Crystal, Space group, Functional, Remark, Enthalpy of formation [eV per atom]
BaCaZr2O6, P4/mmm, revPBE, doubtful: it includes the strain energy of another functional's geometry, -3.1